DFT results

compound & space group & system & theory & remark & result \\
\hline
CsScIr5Ge2 & P4/mmm & - & DFT-r2SCAN & - & D_calc 11.66 g cm⁻³; energy above the convex hull of competing phases 95 meV/atom; cohesive energy E_c 5.77 eV atom⁻¹; D(E_F) 0.38 per eV per atom \\
MnNi3Al4 & P4/mmm & - & DFT-r2SCAN & the magnetic order is undecided & magnetization M 0.0 Bohr magnetons per atom \\
Cd₂Hg₄Hf₆Sc₁₅B₃₆ & C2/m & species: O2 & DFT-r2SCAN & - & energy liberated on incorporation of O₂ 11.41 eV per molecule; O₂ mass uptake (step 1) 1.6 % \\
spinel CdY₂S₄ & Fd3̄m & neutral v_S, μ_S at the S-rich limit & DFT-r2SCAN & - & ΔE_f 3.9 eV \\